| Formula | System | Theory | Band gap of the r2SCAN+U run from which G0W0 starts [eV] |
|---|---|---|---|
| tetragonal spinel copper chromite | start: r²SCAN+U | DFT (r²SCAN+U) | 0.79 |